Calculated properties

TiSi3NbC5 (P3m1), +1% strain applied along the [0001] axis; DFT (PBEsol); near-Fermi-level density of states (DOS, window half-width ≈ 0.2 eV) 0.314 states/eV per atom; energy difference ΔE with respect to the unstrained lattice 1.066 meV per atom; uniaxial normal stress (compression negative) 3.246 GPa
Mn2FeCo (Amm2), +1% biaxial strain in (001), no Poisson relaxation; r2SCAN meta-GGA; near-Fermi-level density of states (DOS, window half-width ≈ 0.2 eV) 1.292 states/eV per atom; energy difference ΔE with respect to the unstrained lattice 4.377 meV per atom; mean in-plane stress σ_∥ (positive = tensile) 6.835 GPa
WGeO4 (Pnna), +2% (001) biaxial strain; TASK; conduction-band effective mass 1.51 m0
MgRhSi2 (P21/m); DFT (PBEsol); compression modulus 114 GPa
PdS (P63/mmc), -1% biaxial strain in the (0001) plane; DFT (PBEsol); near-Fermi-level density of states (DOS, window half-width ≈ 0.2 eV) 0.491 states/eV per atom; energy difference ΔE with respect to the unstrained lattice 1.620 meV per atom; mean in-plane stress σ_∥ (positive = tensile) -1.621 GPa
HfFe4Al (F-43m), collinear uudd ordering; r2SCAN meta-GGA; near-Fermi-level density of states (DOS, window half-width ≈ 0.2 eV) 0.969 states/eV per atom; maximum spin magnetic moment on a single atom 1.898 μB
Mg3PtAu2 (P4/mmm); DFT (PBEsol); compression modulus 105 GPa
Ba3Mn2FeO9 (P3m1); HSE06 hybrid DFT; maximum spin magnetic moment on a single atom 3.890 μB
Ti2Ir3Ru3 (P-3m1); r2SCAN meta-GGA; enthalpy of formation -0.5 eV/atom
CO2 (R-3c), at 0.5 GPa; rVV10; conduction-band effective mass 0.71 m0
Zn2SnSe4 (I-42m); evGW0@PBEsol; calculated smallest valence-to-conduction band gap at the same k-point 1.808 eV
MnN2Se2 (P-3m1); vdW-DF-cx; enthalpy of formation -0.3 eV/atom
Fe3Co3Ni (I4mm), +2.4% biaxial strain in the (110) plane; DFT (PBEsol); atomic volume 11 Å³ per atom
C6H14N4O4Se2 (P-1); r2SCAN+D3(BJ) (remark: doubtful); conduction-band effective mass 4.04 m0
Y3PdIn5 (P-62m); DFT (PBEsol); enthalpy of formation -0.7 eV/atom
TaCo2 (Fd-3m), +1.5% (001) biaxial strain; HISS; magnetic moment per atom 1.1 μ_B/atom